Computed values

Formula, Symmetry, System, Method, Lowest optical-branch frequency at the BZ center (negative for an imaginary mode) [1/cm]
Hg2SeTe, R3m, -, PBE+D4, 14.65
ordered Ge0.5Si0.5O2, No. 65, under biaxial strain of +0.75% in the (001) plane, rigid-ion Morse (force field), 198.7